First-principles data

Calculations on GdYBr6 (C2, no. 5) with r²SCAN+rVV10 yield a Gd local moment of 6.97 μ_B.
Calculations on NdRuGe (P4/nmm, no. 129) with r²SCAN yield an interband contribution to ε_2 at 3 eV of 10 and an interband contribution to ε_2 at 5 eV of 9.4.